Calculated properties

1. tetragonal CuNi2W(110) surface (P4/mmm, no. 123), 3.8 Å slab: DFT (LDA) surface energy 3.2 J/m^2
2. tetragonal AlGaPt2Sr(100) surface (I-4m2, no. 119), 4.2 Å slab: MACE-MPA-0 (machine-learned potential) surface energy 1.0 J/m^2
3. CsHgInCl6 (P312), (11-20) surface, 10.1 Å film: DFT (r2SCAN) surface energy 0.1 J/m^2
4. tetragonal ordered CuIn0.5Al0.5Te2(100) surface (I-42m, no. 121), 6.1 Å slab: r2SCAN+SOC (remark: doubtful: it includes the strain energy of another functional's geometry) surface energy 0.5 J/m^2